Computed values

Formula	Space group	Theory	Result
HfZrP2	P-6m2	r2SCAN meta-GGA	nearest neighbours (Hf–P) 2.56 Å; nearest neighbours (Zr–P) 2.59 Å
GeRuTe	P21/c	r2SCAN meta-GGA	electron density of states mass 1.4 m_e; effective density of conduction states at 300 K 4.2e+19 per cm³; distance to the next conduction band 0.37 eV; hole mass 0.44 m_e; hole density of states mass 1.4 m_e; effective density of valence states at 300 K 4.1e+19 per cm³